Calculated properties

At the r2SCAN+rVV10 shifted to the HSE06 gap level, monoclinic Tl3Ce2USe6 (C2/m, No. 12) shows a b-axis refractive index at 589 nm of 2.60, an index of refraction along a at a wavelength of 589 nm of 2.60 and an index of refraction at 589 nm for light polarized perpendicular to the ab-plane of 2.97.
At the r2SCAN+U shifted to the HSE06 gap level, Mn3V2O8 (I-4) shows a refractive index at 589 nm (E ⊥ c) of 2.38 and a refractive index along the c axis at 589 nm of 2.25.